First-principles data

Formula, Symmetry, Theory, Compression modulus [GPa], lab value
Sr2RuSnO6, C2/m, SevenNet-l3i5 (machine-learned potential), 156, -
wurtzite gallium monophosphide, P6_3mc, PET-MAD-S 1.6+D3(BJ) (machine-learned potential), 83, "GaP (zincblende, F-43m): bulk modulus 88.7 GPa"
ordered AlAs0.5Sb0.5, R3m, PBEsol+D3(BJ), 64, -
Cd3Mg3S5Se, Cm, PET-OMat-S (machine-learned potential), 52, -